Calculated properties

According to DFT-HSE06, the (001) surface of SrSeO3 [P21/m] (ending in O over Se, from the bulk band edges) has an IP of 6.38 eV.